MnPdAuIn [F-43m] by r2SCAN (remark: metallic, and in good metals electrons carry most of the heat) => K/μ 4.98, P-wave velocity V$_P$ 3.74 km/s, shear sound velocity 1.49 km/s, Debye sound velocity v$_D$ 1.69 km/s, Debye temperature 195 K, minimum lattice thermal conductivity κ$_{min}$ 0.56 W/m·K
ScZrMnCo3 [R3m] by r2SCAN (remark: metallic, and in good metals electrons carry most of the heat) => K/μ 2.49, P-wave velocity V$_P$ 5.32 km/s, shear sound velocity 2.72 km/s, Debye sound velocity v$_D$ 3.05 km/s, Debye temperature 375 K, minimum lattice thermal conductivity κ$_{min}$ 1.0 W/m·K
Na4Al3Ge3O12Br [P-43n] by r2SCAN => K/μ 2.27, P-wave velocity V$_P$ 5.54 km/s, shear sound velocity 2.92 km/s, Debye sound velocity v$_D$ 3.26 km/s, Debye temperature 383 K, minimum lattice thermal conductivity κ$_{min}$ 0.98 W/m·K
WNi$_6$Cu [P4/mmm] by r2SCAN (remark: metallic, and in good metals electrons carry most of the heat) => K/μ 2.34, P-wave velocity V$_P$ 5.75 km/s, shear sound velocity 3.00 km/s, Debye sound velocity v$_D$ 3.36 km/s, Debye temperature 448 K, minimum lattice thermal conductivity κ$_{min}$ 1.3 W/m·K